Simulation summary

| Formula | Symmetry | System | Functional | WF [eV] |
|---|---|---|---|---|
| TiGeSi | #43 | (010) slab, d$_{slab}$ = 8.6 Å | vdW-DF-cx | 4.03 |
| orthorhombic TiNiSi | - | (001) slab, d$_{slab}$ = 13.9 Å | GGA-PBEsol | 3.98 |